According to GFN1-xTB (tight binding), Nb$_{4}$S$_{3}$Se$_{5}$ (space group P3m1, trigonal) (biaxially strained by -3% in the (0001) plane) has an E$_{strained}$ − E$_{unstrained}$ of 11.22 meV atom⁻¹ and an average in-plane stress (tensile positive) of -3.928 GPa.
At the PBEsol level, PtCo$_{11}$ (space group Pmm2, orthorhombic) (under an applied pressure of 10 GPa) shows a net magnetic moment μ of 1.46 μB/atom.